DFT results

Task: estimate the r2SCAN result for tetragonal MnAl3 [I4/mmm] (remark: metallic, and in good metals electrons carry most of the heat).
Answer: B/G ratio 1.42, longitudinal sound velocity 6.82 km s⁻¹, shear wave velocity 4.11 km s⁻¹, average sound speed v_avg 4.54 km s⁻¹, TD 552 K and minimum lattice thermal conductivity 1.4 W/(m K)

Task: estimate the r2SCAN+rVV10 result for RbAgPaTe3 [P21/m].
Answer: per-atom electron population of the occupied Rb(4p) states 6.0, band center ε_4p − E_VBM of occupied Rb states -11.73 eV, per-atom electron population of the occupied Ag(4d) states 9.9, band center ε_4d − E_VBM of occupied Ag states -4.42 eV, per-atom electron population of the occupied Pa(6d) states 2.6 and per-atom electron population of the occupied Pa(5f) states 1.8